First-principles data

## Ti4Co2LiIn4 in P2/m
GGA-PBEsol results
density of states within about 0.4 eV of the Fermi energy: 0.711 states/eV per atom

## Sn3Pd3Cu4Ag2 in P3m1
GGA-PBEsol results
density of states within about 0.4 eV of the Fermi energy: 0.320 states/eV per atom

## NiCoCaSi2 in I-4m2
PBEsol+SOC results
density of states within about 0.4 eV of the Fermi energy: 0.660 states/eV per atom

## WCdMg3O6 in R3m
MS-B86bl results
density of states within about 0.4 eV of the Fermi energy: 0.406 states/eV per atom